| Formula | Symmetry | Case | Method | Remark | Result |
|---|---|---|---|---|---|
| I–Xe pair (neutral atoms, isolated) | - | lowest-energy electronic state found | scalar-relativistic r2SCAN | - | HOMO eigenvalue at an interatomic distance of 1.4 Å -1.53 eV; HOMO eigenvalue at an interatomic distance of 1.5 Å -2.20 eV; HOMO eigenvalue at an interatomic distance of 1.6 Å -2.16 eV; HOMO eigenvalue at an interatomic distance of 1.8 Å -2.08 eV; HOMO eigenvalue at an interatomic distance of 2 Å -2.37 eV; HOMO eigenvalue at an interatomic distance of 2.2 Å -3.34 eV |
| surface step Co(CH2CHCH2)* + O* → Co(CH2CHCH)* + OH* on the (0001) face of cobalt | - | - | harmonic transition-state theory on RPBE//rev-vdW-DF2 | - | log10 k_fwd (s⁻¹ per site, unit coverages) at 200 °C 2.3; log10 k_fwd (s⁻¹ per site, unit coverages) at 300 °C 4.2; log10 k_fwd (s⁻¹ per site, unit coverages) at 400 °C 5.5; log10 of the reverse rate constant in s⁻¹ at 300 °C, per site at unit coverages 7.3 |
| wz-AlN with La on 25% of all cation sites, ordered into alternate cation layers along c | - | monodomain state, Al36La12N48 cell at its equilibrium lattice parameters | HSE06 hybrid DFT | the same calculation in r2SCAN+rVV10 missed its lab check | d33 4.1 pm/V; d31 -2.2 pm/V; d15 -18.3 pm/V; d33,f piezo coefficient of a clamped thin film (c-axis direction) 2.55 pm/V |
| RhAl | Pm-3m | native Al interstitial (Al_i), near-⟨1-10⟩ Al-Rh split interstitial on the Rh site | RPBE + dilute-defect thermodynamics with r2SCAN vibrations | not checked against measurements | log10 c_eq (per lattice site) at 400 °C, stoichiometric composition -48.6; lg c_d at thermal equilibrium, 400 °C, +0.2 at.% Al off stoichiometry, c_d per lattice site -43.9; lg c_d at thermal equilibrium, 400 °C, +0.2 at.% Rh off stoichiometry, c_d per lattice site -53.3 |
| 4H-SiC | - | Si vacancy (V_Si), most favourable atomic arrangement for each defect charge | HSE06 hybrid DFT | the spin is unsure; not checked against measurements | Ω_rel at q = 0 3.6 Å3; dE_f/dε for biaxial strain in the (001) plane, tension positive, q = 0 -95 meV/%; minimum ∂E_form/∂ε over orientations, uniaxial tension along [100] with lateral relaxation, charge state 0 -53 meV/%; highest slope of formation energy vs. tensile strain among defect orientations, uniaxial stress along [100], charge 0 -30 meV/% |
| rhombohedral LiNbO3 | R3c | Ta interstitial (Ta_i), using elemental reference phases for the atomic chemical potentials | rev-vdW-DF2 with HSE06 band edges | a lower state may be missing; an unsure finite-size correction; the guest may have taken a host atom's site; not checked against measurements | ΔH_f (E_F = E_VBM + E_g/2) -6.07 eV; thermodynamically stable charge state at E_F = E_VBM + E_g/2 5 e |
| Ru(0001) (clean surface) | - | Cl atom (in Cl3Hf; bonded to Hf, and to Ru of the surface; one of 2 alike) of the adsorbed product of the step HfCl4 → HfCl3* + Cl*, coverage 0.99 × 10¹⁴ cm⁻² | r2SCAN ΔSCF on r2SCAN+rVV10 geometries | not checked against measurements; the product may have lower forms | Cl 2p3/2 core-level shift (CLS) from Cl bound to Hf in gas-phase HfCl4 after conversion to the vacuum scale by adding the adsorbate-free surface's work function -1.94 eV; initial-state contribution to the Cl 2p3/2 core-level shift relative to Cl bonded to Hf in gas-phase HfCl4, with the work function of the adsorbate-free surface added 0.74 eV; Cl 2p3/2 final-state shift (screening part only) vs. Hf-bonded Cl in HfCl4(g), after adding the adsorbate-free surface work function -2.68 eV |
| an O vacancy in amorphous In-Ga-Zn oxide (In:Ga:Zn = 3:1:1) | - | 168-atom sample no. 5 | r2SCAN + transition-state theory | a learned potential made the glass; not checked against measurements; corrected for the glass's own relaxation | diffusion activation energy of the defect (charge state +2, 100–400 °C) 0.93 eV; common logarithm of the pre-exponential diffusion constant D₀ in cm² s⁻¹, charge state +2, 100 to 400 °C -2.7 |
| Pd_Ni defect 4.0 Å beneath the Ni/Si-terminated (111) surface of NiSi | - | c > a > b cell setting | rev-vdW-DF2 | - | vertical position of Pd above the clean surface's outermost atoms -3.92 Å; displacement Δr of Pd from its nominal lattice site 0.05 Å; d_min(Pd–Si) 2.37 Å; d_min(Pd–Ni) 2.69 Å; net charge on palladium (Bader partitioning) -0.90 e; maximum host-atom displacement 0.13 Å |
| amorphous oxide of In and Ga in the atomic ratio 2:1 | - | In atom (bonded to 5 O and 1 H; to 6 O without the defect; 2.02 Å from the defect) at an O vacancy holding one H (charge -1; as H on metal; the missing O was bonded to 2 In and 1 Ga; nearest metals In at 1.8 Å, In at 2.2 Å, Ga at 2.9 Å, Ga at 3.2 Å and Ga at 3.2 Å) | r2SCAN meta-GGA | such values missed their lab check, which had only other elements; a learned potential made the glass; it may ionize in a larger cell; metals trap two of the electrons, and in HSE06 such forms are almost never as stable as charge +1 | C_Q (e²qQ/h) of ¹¹⁵In -231 MHz; electric field gradient asymmetry parameter 0.78 |
| α-quartz SiO2 | - | substitutional Hg on the Si site (Hg_Si), spin-polarized, total moment 1 μB at charge state +1 and 0 μB at charge state 0 | r2SCAN meta-GGA | it has rearranged away from the named sites; the same atoms are lower as another defect; this method missed its lab check | ε(0/+) − E_v 0.20 eV; E_c − ε(0/+) 6.40 eV |
| hydrolysis of the Si–Si bond in the SiGe cluster model SiH2(OH)-Si(SiH3)(GeH3)2 in aqueous solution | - | 3 further explicit waters, in pure water, a second alternative to the lowest path found, associative path | LC-ωPBE-D3(BJ)/SMD//B3LYP-D4 | this method missed its lab check; the vibrations don't confirm a saddle | overall free-energy barrier ΔG‡ (25 °C, largest climb from the reactants or any earlier minimum) 98.7 kJ mol⁻¹ |
| aqueous conversion of [Ce(OH)4(H2O)2] (octahedral, singlet) to [Ce(OH)4(H2O)3] (pentagonal bipyramidal, singlet) | - | balancing H2O in the liquid state | ωB97M-V/SMD//B3LYP-D4 with 12 explicit outer waters and a learned potential's vibrations | not checked against measurements; unsure by about 10 kJ/mol | standard Gibbs energy change at 25 °C 3.0 kJ mol⁻¹ |
| freestanding (100)-oriented tetragonal HfO2 (P42/nmc) thin film with a thickness of 8 cation layers | - | indexed with a = 3.6 Å, b = 3.6 Å, c = 5.2 Å, 1 × (3 O → 2 N) per face per 37 Å² cell | r2SCAN+rVV10 | not checked against measurements | energy of the uncleaved crystal above the bulk monoclinic phase (space group P21/c) 127.8 meV per cation |
| gaseous AlH(nBu) | - | name: butylhydridoaluminium | binary-encounter-Bethe (BEB) theory on Hartree-Fock orbitals with an ωB97M-V threshold | not checked against measurements | total EI cross section (8 eV) 0.327 Å²; total EI cross section (10 eV) 0.849 Å²; total EI cross section (12 eV) 1.48 Å²; total EI cross section (15 eV) 3.00 Å²; total EI cross section (20 eV) 6.30 Å²; total EI cross section (30 eV) 10.8 Å² |
| gas-phase EI fragmentation pathway IrCl(CO) + e⁻ → [IrCl]⁺ + CO + 2e⁻ | - | - | ωB97M-V//ωB97X-D3(BJ) | not checked against measurements | thermochemical reaction threshold ΔE(0 K) 11.40 eV |